Simulation summary

At the r2SCAN+rVV10, without spin-orbit coupling, at 300 K level, As2S9 [C2221, #20] shows a density-of-states mass of the electrons of 1.48 mₑ and a density-of-states mass of the holes of 7.69 mₑ.
According to DFT (r2SCAN), the Cs8N22O2(101) surface [Pmm2, #25] has a surface energy of 0.15 J/m².
According to DFT (r2SCAN), interstitial H in Ti4Os7IrSi4 [P-43m] has a binding energy of one added H atom of -1.18 eV, a volume that one added H atom takes up of 4.9 Å³ and a change of the cell's net moment with one H atom added of -1.19 μB.
At the DFT (r2SCAN) level, Na2SnP2O8 [P-3, #147] shows a computed band gap of 4.69 eV.